orthorhombic GeMn4Si3Sr2 (Amm2) was studied in DFT (r2SCAN), where its density of states within about 0.2 eV of the Fermi level equals 0.437 states/eV per atom, its spin polarisation near the Fermi level equals -31.80 % and its largest spin moment on one atom equals 2.444 μB.
Ta2W7 (P-3m1) was studied in DFT-PBEsol, where its energy of formation equals -0.08 eV per atom.
Within r²SCAN+rVV10, trigonal Se3Te3TiZr2 (P3m1) is found to have an energy of formation of -1.24 eV per atom.
Within DFT (r2SCAN), post-perovskite Al2O3 (at p = 4.5 GPa) is found to have a mean electron mass of 0.38 electron masses.
monoclinic Ag3F7Mn (Cm) was studied in hybrid DFT (HSE06), where its calculated band gap equals 2.36 eV.
Within hybrid DFT (HSE06), trigonal Na2Nb2Se3Te (P3m1) (remark: doubtful) is found to have a hole mass (harmonic mean over directions) of 0.679 m_e.
Within WC, tetragonal MnRu3V2 (P4/mmm) (remark: not the ground state) is found to have a density of states within about 0.2 eV of the Fermi level of 0.818 states/eV per atom, a spin polarisation near the Fermi level of 23.14 % and a largest spin moment on one atom of 3.276 μB.
rhombohedral In2MgO6Si (R-3) was studied in hybrid DFT (HSE06) (remark: doubtful: it includes the strain energy of another functional's geometry), where its energy of formation equals -2.17 eV per atom.
Within DFT (LDA), TiFe2Al (P4/mmm) is found to have a volume of 11.6 Å³ per atom.
tetragonal Ag4CdSc5 (P4/mmm) was studied in PET-OMat-S (machine-learned potential), where its lowest optical phonon at the zone centre (negative if imaginary) equals 47.08 cm⁻¹.
FeRhPt4 (Amm2) was studied in DFT (r2SCAN), where its net moment equals 1.03 μB per atom.
monoclinic CoFeNiPt (P2/m) was studied in PET-OMat-S (machine-learned potential), where its volume equals 12.5 Å³ per atom.